DFT results

crystal, space group, case, method, result
N3 Re4 V1, P-6m2, -, r²SCAN, shear modulus μ 235 GPa; E-modulus 591 GPa
ZrWCo, Imma, (121) surface, r²SCAN, surface energy per unit area 2.59 J m-2